{"compound": "Ge2 Te5 Y2", "space_group": "P-3m1, trigonal", "method": "hybrid DFT (HSE06)", "calculated lowest direct bandgap [eV]": 1.293}
{"compound": "theta-Al2O3", "space_group": "C2/m", "system": "-1.6% biaxial strain in the (001) plane", "method": "HSE06@PBE", "calculated lowest direct bandgap [eV]": 6.998, "experiment": "unstrained Al2O3 (α, R-3c): band gap 8.8 eV (direct)"}
{"compound": "cubic CsI", "method": "GW (G0W0@LDA)", "calculated lowest direct bandgap [eV]": 5.567, "experiment": "band gap 6.4 eV"}
{"compound": "K4Na4SiGe3As8", "space_group": "C2", "system": "-1.2% biaxial strain in the (001) plane", "method": "PBE0@PBE", "calculated lowest direct bandgap [eV]": 2.134}